Computed values

Within PBEsol ΔSCF on r2SCAN+rVV10 geometries, a surface Zn atom (bonded to 4 O; 1.3 Å below the adsorbate-free surface's top heavy atom; one of 4 alike) beside intact adsorbed C2H4 on hydroxyl-covered wurtzite-type ZnO(0001) bearing 5.6 bridge-bonded OH groups per square nanometer (θ = 0.92 nm⁻²) (remark: the slab has an unscreened polarization field; the slab's own field lowers the top's lines by roughly 0.2 eV against the substrate's; a bond of the surface opens) is found to have a zinc 2p3/2 core-electron binding energy shift (ΔCEBE) from the same level in the substrate of 0.38 eV.